compound, space group, functional, zero-frequency electronic refractive index, electronic dielectric constant, optical constant n at 589 nm, double refraction at long wavelengths, 589 nm birefringence, direct optical absorption onset E_onset at 1 μm⁻¹ [eV]
NiPtTeO6, "P4_2nm, #102", r2SCAN+U shifted to the HSE06 gap, 2.37, 5.62, 2.50, 0.206, 0.230, 2.93